{"compound": "Mo2 Rh3 Ru1 Si2", "space_group": "I4mm", "method": "MS-PBEl", "remark": "doubtful: the cell and its end members may not have kept one structure", "mixing enthalpy with respect to P4/mmm MoRu2Si and P4/mmm MoRh2Si [meV per atom]": -21.85}